We ran DD-r2SCAN on the Ti_Hf–Hᵢ complex in baddeleyite-type HfO₂ (net magnetization 0 μB (q = -1), 1 μB (q = -2), metastable geometry for q = -2) (remark: one charge is never the lowest (negative U); the pair isn't bound at some charges; such values missed their lab check) and found that its vertical emission energy if radiative (electron capture at charge -1) is 0.59 eV and its vertical photoionization energy (electron release from charge -2) is 3.08 eV.
When the S_O–V_O complex in beta-Ga₂O₃ [No. 12] (3-fold Ga-coordinated O site (mean distance 1.91 Å) and 4-fold Ga-coordinated O site (mean distance 2.01 Å), total magnetic moment 1 μB for q = +3 and 0 μB for q = +2) is calculated with r²SCAN (remark: one charge is never the lowest (negative U); the same atoms are lower as another defect; the pair isn't bound at some charges; one charge would lose its carrier to a band; such energies were too low in their lab check), the vertical emission energy if radiative (electron capture at charge +3) is 2.11 eV.
We ran DD-r2SCAN on vanadium (V, which isn't a vacancy) on La's site in hexagonal La2O3 [P-3m1] (net spin 3 μB at charge -1 and 4 μB at charge -2, in a metastable form at charge -1) (remark: it has rearranged away from the named sites; the host also self-traps holes; such values missed their lab check) and found that its vertical emission energy if radiative (hole capture at charge -2) is 3.99 eV.
When Ga on Si's site next to Sn on Si's site in diamond cubic Si [Fd-3m] (net spin 1 μB at charge 0 and 0 μB at charge -1) is calculated with DD-r2SCAN (remark: the pair isn't bound at some charges; such values missed their lab check), the vertical emission energy if radiative (electron capture at charge 0) is 0.81 eV and the vertical photoionization energy (hole release from charge 0) is 0.34 eV.
When Sc on Ti's site in anatase TiO2 [I41/amd] (net spin 1 μB at charge 0 and 0 μB at charge -1) is calculated with HISS (remark: the same atoms are lower as another defect; such values missed their lab check), the vertical emission energy if radiative (electron capture at charge 0) is 1.41 eV.
When Rh on Hf's site in HfZrO4 [Pc] (net spin 1 μB at charge 0 and 0 μB at charge -1) is calculated with HSE (remark: such energies were too low in their lab check), the vertical emission energy if radiative (electron capture at charge 0) is 2.78 eV and the vertical photoionization energy (electron release from charge -1) is 4.59 eV.